Compound; Case; Functional; Remark; log10 of the effective defect diffusivity in cm²/s at 100 °C, Fermi level at the conduction band minimum, including trapping at charge 0; log10 of the effective defect diffusivity in cm²/s at 200 °C, Fermi level at the conduction band minimum, including trapping at charge 0; log10 of the effective defect diffusivity in cm²/s at 300 °C, Fermi level at the conduction band minimum, including trapping at charge 0; log10 of the effective defect diffusivity in cm²/s at 400 °C, Fermi level at the conduction band minimum, including trapping at charge 0
low-density a-InGaZnO4 containing one V_O, ρ = 4.75 g cm⁻³; 168-atom supercell, sample 7; DD-PBE0 + transition-state theory with r2SCAN prefactors; "a learned potential made the glass; not checked against measurements"; -48.1; -38.5; -32.3; -27.9